{"compound": "Sr2Ru2As2N", "space_group": "C2/m", "system": "P substituting for As, 1 in 8", "method": "PBEsol", "density of states N(E) averaged over approximately EF ± 0.4 eV [states/eV per atom]": 0.486}
{"compound": "AgFeZr2F11", "space_group": "C2/m", "system": "Hf_Zr defect, 1 in 4", "method": "mBEEF", "total spin magnetic moment of the cell [Bohr magnetons]": 8, "max. atomic spin moment ms [Bohr magnetons]": 3.745}
{"compound": "stannous selenide (SnSe)", "system": "Ga_Sn defect in a sheet, 1 in 18", "method": "r²SCAN", "E_vac − E_CBM [eV]": 4.02}
{"compound": "BaSI", "space_group": "C2/m", "system": "(010) surface plane, 6.4 Å film", "method": "PET-OMat-S (machine-learned potential)", "E_surf [J/m2]": 0.17}
{"compound": "Co6Pd", "space_group": "I4/mmm", "system": "(100) surface plane, 3.8 Å film", "method": "vdW-DF", "work function φ [eV]": 4.10}
{"compound": "ZrIn2Ga", "space_group": "I4/mmm", "system": "(100) surface, 4.1 Å film", "method": "mTASK", "remark": "doubtful", "density of states N(E) averaged over approximately EF ± 0.2 eV [states/eV per atom]": 0.711}
{"compound": "Hf3WAl8", "space_group": "Cm", "system": "neutral Hf_Al defect (site 1 of 4), 36-atom cell, from the pure elements", "method": "HSE06", "remark": "doubtful: it includes the strain energy of another functional's geometry", "E_f [eV]": 1.23}
{"compound": "Hf3Se", "space_group": "Cmcm", "system": "(110) surface plane, 10.1 Å film", "method": "HSE06", "work function φ [eV]": 3.60}